Simulation summary

the aqueous cleavage of the Si-N bond of Si(NHSiH3)(NH2)2-NHSiH3 (a cluster model of silicon nitride) by HF, 3 further explicit waters, etchant at 1 mol/L, associative path by ωB97M-V/SMD//B3LYP-D4 (remark: this method missed its lab check; probably overstates the barrier, as another protonated group would leave first; ωB97M-V's Si-N barriers are far below those from measured etch rates) → gas-phase electronic contribution to the activation free energy at 25 °C 103.4 kJ/mol, continuum solvation contribution to ΔG‡ at 25 °C -31.7 kJ/mol, ΔZPVE term in ΔG‡ (25 °C) -8.6 kJ/mol, thermal enthalpy contribution to ΔG‡ at 25 °C -3.7 kJ/mol, −TΔS‡ at 25 °C 7.5 kJ/mol
noncrystalline SiO2 with a surface Si-CH3 concentration of 4.1 per nm², reaction HfCp(NMe2)3 → Hf(C5H5)(NMe2)2* + NMe2* (opening one of the surface's Si-O bonds; HfCp(NMe2)3 = (cyclopentadienyl)tris(dimethylamido)hafnium), surface cell area 1.45 nm², p = 10 Pa by transition-state theory on optB88-vdW//r2SCAN+rVV10 (remark: r2SCAN+rVV10 missed its lab check on sticking probabilities; an unconfirmed saddle; may include the release of crowding strain; one patch of a glass that a learned potential made; the product can fall back, so it assumes a further step that takes 1 s; the slab may have a lower form; with estimated vibrations) → log10 of the net turnover frequency in s⁻¹ at 150 °C, neglecting competing reactions -9.2, log10 of the net turnover frequency in s⁻¹ at 250 °C, neglecting competing reactions -10.5, log10 of the net turnover frequency in s⁻¹ at 350 °C, neglecting competing reactions -11.3, log10 of the net turnover frequency in s⁻¹ at 450 °C, neglecting competing reactions -11.9
amorphous In-Ga-Zn-O (In:Ga:Zn = 5:1:6), 10 O atoms (those within 4 Å of the defect) at interstitial H (charge -1; as H on metal; nearest metals Zn at 1.7 Å, In at 2.0 Å, In at 2.8 Å, In at 3.0 Å and Zn at 3.1 Å) by r2SCAN (remark: not checked against measurements; a learned potential made the glass; usually not the lowest form at this charge; without the cell's charged background, about 0.2 eV higher per unit of positive charge) → average initial-state O 1s core-level binding energy shift relative to the same atoms in the defect-free structure -0.07 eV
cubic GaAs, Cl_As center, neutral charge state, relaxed off-site Cl configuration by HSE06 (partly with r2SCAN force constants) + T-matrix (remark: not checked against measurements; rough, as an atom is too loosely held to be harmonic) → phonon-scattering resonance frequency f_res 0.96 THz
bare Si(001)-2×1, band of the antisymmetric deformation of GeH3 bonded to Ge (2 modes per cell) at the reacting site after the step GeH4(g) → GeH3* + H* (at neighbouring atoms of two dimers in one row (bare Ge and bare Ge)), 2.4 nm² per periodic cell by r2SCAN+rVV10 (remark: not checked against measurements; this method's intensities are noisy on Si and Ge, and weak ones by twofold or more; the product may have lower forms) → surface-normal component of the infrared intensity per cell 0.1 km/mol
β-Si3N4 (0001) with surface densities of 6.0 nm⁻² for NH2 and 6.0 nm⁻² for NH, surface N atom (bonded to 2 Si, and to Hf of the adsorbate; 1.5 Å below the adsorbate-free surface's top heavy atom) beside the adsorbed product of the step N-H* + HfBr4 → N-HfBr3* + HBr, adsorption density 0.67 nm⁻² by r2SCAN ΔSCF on r2SCAN+rVV10 geometries (remark: its lab check passed, but had no case like this; the product may have lower forms) → E_B(N 1s) (adsorbate-free surface E_vac = 0, calibrated to one experimental line) 399.89 eV, nitrogen 1s core-electron binding energy shift (ΔCEBE) from the same level in the substrate -0.53 eV, initial-state contribution to the N 1s core-level shift relative to the substrate peak -0.32 eV, final-state term of ΔE_B(N 1s) relative to the substrate peak -0.21 eV
tetragonal (P42/nmc) Hf0.5Zr0.5O2 with Sc on 6.25% of the cation sites and compensating vacancies on 1.56% of the O sites, clamped to the polar phase's (001) plane at 0% biaxial strain, in its own lowest orientation, one quasi-random Hf15Zr15Sc2O63 cell by HSE06 on r2SCAN+rVV10 geometries (remark: not checked against measurements) → calculated bandgap energy (counting any defect levels) 5.6 eV
Cu (Fm-3m), Mo-S pair (Mo on Cu's site and S on Cu's site), 108-site supercell, 2.38 Å apart, on lattice sites 2.53 Å apart, sharing 4 host neighbours by PBEsol on rescaled r2SCAN geometries (remark: the same calculation in r2SCAN missed its lab check on indium's pairs in Cu and Ag; the interaction reaches far, so further shells and periodic images may matter) → pair binding energy (positive when binding is favorable) 0.340 eV
gas-phase ligand-exchange intermediate (reactants RhCl(PF3)2 + AlH3, products RhH(PF3)2 + AlH2Cl), singlet, both breaking and forming bonds present by PBE0-D3(BJ)//ωB97X-D3(BJ) (remark: not checked against measurements) → 298 K enthalpy referenced to the isolated reactants -242.9 kJ/mol
amorphous In-Ga-Zn-O (In:Ga:Zn = 3:2:1), O atom (bonded to 1 In and 2 Ga at 1.89 to 2.12 Å), pristine, quenched model 2 by r2SCAN with semicore states (remark: such values missed their lab check; a learned potential made the glass) → ¹⁷O QCC (C_Q) 3.51 MHz
thermally activated (plasma-free) ALD of Al3Ta on Al3Ta(110) with Al termination, exposures in the order TaF5, AlCl3, H2, doses: 10 Pa for 2 s then 100 Pa for 10 s then 100 Pa for 10 s, with 5 s purges by a mean-field microkinetic model on rev-vdW-DF2 (worse than guessing on published processes) (remark: this model missed its lab check; saturation is unsure, as dense layers rebuild the surface; no growth of Al3Ta, with solid AlF3 favoured; that may be false, as this functional puts deposition too far uphill; not yet steady) → net per-cycle Al growth at 100 °C -0.0054 atoms/nm², net per-cycle Ta growth at 100 °C 0.00 atoms/nm²
clean Pt(111), ordered monolayer of the thiol C12H26S (R-SH → RS* + ½ H2, R = dodecyl), areal density 3.75 nm⁻², 1-molecule supercell by r2SCAN+rVV10 on rev-vdW-DF2 geometries (remark: this kind of calculation missed its lab check; such changes were mostly too negative) → change in work function after coating (Δφ) -2.09 eV
wet-etch step in which aqueous HF2⁻ with NH4⁺ cleaves the Ge-Ge bond of GeH2(GeH3)-GeH3 (cluster model of Ge), direct mechanism with no adduct intermediate, 3 additional explicit waters, preformed etchant complex at 1 mol/L by ωB97M-V/SMD//B3LYP-D4 (remark: this method missed its lab check; the change with temperature is unreliable; ωB97M-V's barriers for Ge and SiGe are far above those from measured etch rates) → Δ‡G at 80 °C (greatest increase from the reactants or any preceding local minimum) 160.7 kJ/mol, decadic logarithm of the Eyring–Polanyi rate per bond in s⁻¹ at 80 °C with the pre-formed etchant complex at 1 mol dm⁻³ -10.9
gaseous InMe2Ph, name: dimethyl(phenyl)indium by B2GP-PLYP-D3(BJ)//ωB97X-D3(BJ) (remark: not checked against measurements) → VIE 8.79 eV, adiabatic ionization energy 8.01 eV, adiabatic electron affinity E_ea 0.42 eV, anion vertical detachment energy 1.17 eV
ZnMe2 adsorbed on hydroxylated wurtzite ZnO(0001), with 5.6 bridging OH per nm², coverage 0.92 per nm², reacted: split into ZnCH3 (on O) and CH3 (on Zn), 1 Zn-C bond opened by ωB97M-V//r2SCAN+rVV10 (remark: not checked against measurements; the slab has an unscreened polarization field; other products may be lower) → reactive adsorption energy E_ads vs. gas-phase adsorbate (more negative = stronger binding) -1.61 eV
amorphous In-Zn oxide (In:Zn = 5:1), Zn atom (bonded to 3 O; to 4 O without the defect; 1.71 Å from the defect) at an O vacancy (charge 0; the missing O was bonded to 1 In and 2 Zn; nearest metals In at 1.7 Å, Zn at 1.7 Å, Zn at 2.6 Å, In at 3.5 Å and In at 3.6 Å) by HSE06 on r2SCAN geometries (remark: such values missed their lab check; a learned potential made the glass) → C_Q (e²qQ/h) of ⁶⁷Zn 18.7 MHz
(CH3)2NNH2/Ni(111) adsorption system by RPBE//rev-vdW-DF2 (remark: the same calculation in rev-vdW-DF2 missed its lab check) → adsorption energy (negative values indicate binding) -0.17 eV, formation energy taking CH4(g), NH3(g) and H2(g) as reference states 3.74 eV
gas-phase dissociative electron attachment e⁻ + SeMe(iPr) → SeMe⁻ + iPr by B2GP-PLYP-D3(BJ)//ωB97X-D3(BJ) (remark: not checked against measurements) → 0 K thermochemical limit for the reaction 0.81 eV
bond-breaking step that turns adsorbed CH3CH(CH3)NC(CH3)NC(CH3)CH3 into adsorbed CH3CH(CH3)NC(CH3)NC(CH2)CH3 plus hydrogen adatom on Al/Ni-terminated NiAl(110) by r2SCAN+rVV10//rev-vdW-DF2 (remark: not checked against measurements) → reaction energy at infinite separation of the adsorbed species -0.32 eV
interstitial H in a stack of monoclinic HfO2(010) between TiN(001) electrodes, 10.4 Å from the electrode's outer plane at interface 2, in the monoclinic HfO2, 9.4×10¹³ per cm² by HSE06 (remark: one site in one model; only one void was searched; not checked against measurements) → E^f at E_F of the metal electrode, vs. H2 molecules 0.80 eV
gas-phase electron-impact dissociative ionization IrI3 + e⁻ → I⁺ + IrI2 + 2e⁻ by ωB97M-V//ωB97X-D3(BJ) (remark: not checked against measurements; includes a large, rough spin-orbit shift; a ground state's spin is unsure) → 0 K thermochemical limit for the reaction 11.52 eV
SiH3 adsorbed on the hydroxylated anatase TiO2 (001) surface (4.7 terminal OH nm⁻²), non-dissociative adsorption, θ = 0.78 nm⁻² by r2SCAN+rVV10 (remark: a self-trapped state could be lower; the gap nearly closes, so it's sensitive to the cell and method; the real surface's reconstruction is left out; a bond of the surface opens) → deformation energy of the substrate 1.64 eV, adsorbate distortion energy 0.00 eV, adsorbate-surface interaction energy E_int at the adsorbed geometry -4.25 eV, nonlocal vdW term of the adsorption energy -0.16 eV, ΔZPE_ads 0.15 eV, highest harmonic wavenumber of the adsorbate 2254 1/cm
pseudomorphic Ru on Ir(100), 1 monolayer by r2SCAN+rVV10 → work function, φ 5.11 eV, shortest interfacial bond length to substrate Ir 2.61 Å, q_Bader per atom (first layer) 0.10 e, surface-layer spin moment per atom, magnitude, from Hirshfeld analysis 0.49 μ_B, top-layer d-band centroid relative to the Fermi energy -1.49 eV
amorphous In-Ga-Zn-O (In:Ga:Zn = 3:1:2), O atom (bonded to 2 In and 1 Ga; 2.88 Å from the defect) at interstitial H (charge -1; as H on metal; nearest metals Zn at 1.7 Å, In at 1.9 Å, Ga at 2.4 Å, Zn at 3.2 Å and In at 3.3 Å) by r2SCAN (remark: not checked against measurements; a learned potential made the glass; usually not the lowest form at this charge; without the cell's charged background, about 0.2 eV higher per unit of positive charge; with the core hole its sign may differ) → initial-state O 1s binding energy relative to the average for oxygen in the defect-free film -0.01 eV, initial-state O 1s core-level binding energy shift relative to the same atom in the defect-free structure -0.10 eV